Q: What does DFT-PBE give for the neutral point defect V$_{O}$ in low cristobalite (silicon dioxide) (24-atom cell, Si-rich)?
A: The ΔE$_{f}$ is 0.87 eV.

Task: estimate the DFT (r2SCAN) result for the neutral point defect V$_{P}$ in tetragonal Al$_{3}$PAs$_{2}$ (I$\bar{4}$m2) (30-atom cell, from the pure elements).
Answer: ΔE$_{f}$ 4.89 eV

Task: estimate the DFT-PBEsol result for a neutral Ge vacancy in GeSi2N4 (Imma) (28-atom cell, from the pure elements).
Answer: ΔE$_{f}$ 7.10 eV

Task: estimate the DFT (r2SCAN) result for a neutral Sn-on-Si antisite (site 7 of 7) in SnSi7C6Ge2 (Pm) (32-atom cell, from the pure elements).
Answer: ΔE$_{f}$ 2.43 eV